DFT-r2SCAN run on monoclinic lanthanum gallium silicide La3Ga2Si4 in C2/m finished: ⟨q_Bader⟩(La) = 1.39 e, ⟨q_Bader⟩(Ga) = -0.51 e, ⟨q_Bader⟩(Si) = -0.79 e
DFT-r2SCAN run on tetragonal calcium nickel gallium silicide Ca2Ni3GaSi4 in P-4m2 finished: density of states at the Fermi level = 0.38 per eV per atom
DFT-r2SCAN run on orthorhombic calcium iron boride CaFeB4 in Pbam finished: density of states at the Fermi level = 0.019 per eV per atom
r2SCAN+rVV10 run on tetragonal gold tin selenide AuSn5Se4 in I4/mmm finished: N(EF) with SOC = 0.22 per eV per atom